crystal	space group	case	functional	no. of unpaired e⁻ (charge +2)	no. of unpaired e⁻ (charge +1)	no. of unpaired e⁻ (charge 0)	no. of unpaired e⁻ (charge -4)
Ta2O3(TeO3)2	P2_1/c, no. 14	vacancy on the Te sublattice (VTe), site multiplicity 4, Wyckoff letter e, coordinates 0.13 0.64 0.82	r2SCAN with HSE06 band edges	0.00	1	2	0.00